DFT results

interstitial O close to the interface of Al₂O₃ on the Ga-terminated (001) surface of GaAs, 0.7 Å into the GaAs from interface 2, the lower cation-terminated (001) face of GaAs against Al2O3, bonded to 4 Al at charge 0, bonded to 2 Al at charge -2
functional: TASK
remark: one site in one model; the defect moves or rebonds away from this site; its depth differs with its charge; the same calculation in HSE06 missed its lab check
(0/-2) charge transition level above the VBM of GaAs: 0.55 eV